ScHfC2 (R-3m)
functional: DFT-PBEsol
net magnetic moment: 0.00 μB per atom

SnMoO4 (P2_13)
functional: DFT (r2SCAN)
net magnetic moment: 0.00 μB per atom

HfGeCl6 (R-3)
functional: r2SCAN+rVV10
net magnetic moment: 0.00 μB per atom

ZnSbAs (P4_12_12)
functional: DFT (r2SCAN)
net magnetic moment: 0.00 μB per atom

Y4BrCl3 (P3m1)
functional: r2SCAN+rVV10
remark: the magnetic order is undecided
net magnetic moment: 0.00 μB per atom

KSiH3 (Pnma)
functional: HSEsol
net magnetic moment: 0.00 μB per atom

Ba6IrPtBi (P312)
functional: r2SCAN+rVV10
net magnetic moment: 0.00 μB per atom

VWO5 (Pnma)
functional: r2SCAN+U
net magnetic moment: 0.00 μB per atom

NbMoO4 (P2/c)
functional: r2SCAN+U
net magnetic moment: 0.00 μB per atom

Y2Os3Si (P6_3/mmc)
functional: DFT (r2SCAN)
remark: the magnetic order is undecided
net magnetic moment: 0.27 μB per atom

NaLi4F5 (Cmc2_1)
functional: DFT (r2SCAN)
net magnetic moment: 0.00 μB per atom

PaUTi (P-6m2)
functional: DFT-PBEsol
net magnetic moment: 0.00 μB per atom

ZrMoGe (Cmce)
functional: DFT (r2SCAN)
net magnetic moment: 0.00 μB per atom

Cu2BeGeS4 (I-42m)
functional: hybrid DFT (HSE06)
net magnetic moment: 0.00 μB per atom

low-temperature phase MnBi
functional: DFT (r2SCAN)
net magnetic moment: 1.98 μB per atom
lab value: saturation moment per atom 1.98 μB (low-temperature phase)

Rb3Bi2SbF12 (Pna2_1)
functional: DFT (r2SCAN)
net magnetic moment: 0.00 μB per atom

Ti2V8O15 (C2/c)
functional: DFT (r2SCAN)
net magnetic moment: 0.00 μB per atom

FeAlO2(OH)2 (Pmn2_1)
functional: r2SCAN+rVV10
net magnetic moment: 0.00 μB per atom

LiRuP (P4/nmm)
functional: DFT-PBEsol
net magnetic moment: 0.00 μB per atom

NaAgZn4Sc2O8 (R-3m)
functional: DFT-PBEsol
net magnetic moment: 0.00 μB per atom

In2GaAlP4 (I-42m)
functional: DFT (r2SCAN)
net magnetic moment: 0.00 μB per atom

cubic SrF2 (Fm-3m)
functional: r2SCAN0
net magnetic moment: 0.00 μB per atom

W3O8 (Cmmm)
functional: r2SCAN+U
net magnetic moment: 0.00 μB per atom

Ba2Bi2TiNb2O12 (R-3m)
functional: hybrid DFT (HSE06)
net magnetic moment: 0.00 μB per atom

Mg2AlTaN4 (Pc)
functional: DFT (r2SCAN)
net magnetic moment: 0.00 μB per atom

RuN3F2 (P-1)
functional: r2SCAN+rVV10
net magnetic moment: 0.00 μB per atom

NbGaSi (Cmcm)
functional: DFT (r2SCAN)
net magnetic moment: 0.00 μB per atom

MnPd3 (P6_3/mmc)
functional: DFT (r2SCAN)
net magnetic moment: 1.26 μB per atom

Mg2SnO4 (Cmmm)
functional: DFT (r2SCAN)
net magnetic moment: 0.00 μB per atom

La7BiP3S3 (R3)
functional: DFT (r2SCAN)
net magnetic moment: 0.00 μB per atom

Ni6PtO8 (Fm-3m)
functional: r2SCAN+U
net magnetic moment: 0.00 μB per atom

HfGe2N4 (P4122)
functional: hybrid DFT (HSE06)
net magnetic moment: 0.00 μB per atom